First-principles data

Within PBEsol on HSE06 geometries, Ga on N's site in wurtzite GaN in P63mc (charge +1, spin 3/2, about C3v symmetry) is found to have a sum of Ga atomic spin populations of 1.91 electrons and a sum of N atomic spin populations of 1.09 electrons.